DFT results

gaseous InOCl, name: chlorooxoindium
functional: ωB97M-V//ωB97X-D3(BJ)
remark: not checked against measurements
ionisation energy (vertical): 9.54 eV
adiabatic ionization energy: 9.31 eV
EA_vert: 0.97 eV
adiabatic electron affinity (AEA): 2.12 eV